{"formula": "K2PaPuO6", "sg": "P4/mmm", "xc": "r²SCAN+U", "calculated minimum vertical gap between the valence and conduction bands [eV]": 1.88, "calculated band gap with SOC [eV]": 1.38}
{"formula": "ordered Hf0.75Ti0.25S2", "sg": "R-3m", "xc": "DFT-HSE06", "calculated minimum vertical gap between the valence and conduction bands [eV]": 1.39, "calculated band gap with SOC [eV]": 1.31, "calculated smallest direct gap including spin–orbit coupling (SOC) [eV]": 1.31}